MACE-MPA-0 (machine-learned potential) predicts that Te substituting for P (next to 1 Al and 3 Ga) in Ga2AlP3 (space group Cm) (1 in 15) has a ΔE_sub of 0.48 eV.
DFT-PBE gives a (110)-oriented surface of zinc-blende ZnO (4.9 Å slab) an ionization potential of 5.89 eV. When ZnO (P63mc) is measured, the ionisation energy is 8 eV (approximate).
SevenNet-0 (machine-learned potential) gives a (101)-oriented surface of ordered Pb2Si0.5Ge0.5 (space group #123) (8.3 Å slab) a surface energy σ of 0.26 J m⁻².
DFT (LDA) predicts that germanium diselenide (space group #164) has a N(E) within ~0.2 eV of EF of 0.341 states/eV per atom and an avg. Fermi velocity vF of 3.391 10⁵ m/s.
DFT-PBEsol gives a (11-20)-oriented surface of ordered Cd0.5Hg0.5Se (space group #156) (6.5 Å slab) a surface energy σ of 0.26 J m⁻².
DFT (LDA) predicts that ordered KMg0.5Zn0.5F3 (space group #225) has a cell volume per atom of 12.5 Å3/atom.
DFT (r2SCAN) predicts that SnSi5Ge5C (space group #6) has a theoretical density of 4.332 g/cm^3, a ⟨dNN⟩ of 2.251 Å, a lattice parameter a of 6.706 Å, a b-axis length of 3.843 Å, a unit-cell edge length c of 9.433 Å and an interaxial angle β in the conventional cell of 90.27 °.
HSE06@PBE predicts that a (11-20)-oriented surface of ordered AlP0.5Sb0.5 (space group #160) (4.1 Å slab) has an ionization potential of 5.92 eV.